Calculated properties

Formula	System	Functional	Remark	Bader atomic charge on the reacting As centre at the saddle point [e]	Bader atomic charge on the reacting Al centre at the saddle point [e]
AlAs(110), otherwise clean	reaction H* + H* → H2(g) (recombinative desorption) at two bonded surface atoms (Al-H and As-H), 1.36 nm² cell	r²SCAN+rVV10	charges from the smooth valence density	-1.36	2.00